CCSD(T)//ωB97X-D3(BJ) predicts that gaseous SbClBr2 (name: dibromochloroantimony) (remark: not checked against measurements) has an IE_v of 10.11 eV, an adiabatic ionisation potential (AIP) of 10.02 eV, an EA_vert of 0.55 eV, an adiabatic electron affinity EA_ad of 1.97 eV and a vertical detachment energy of the anion of 3.63 eV.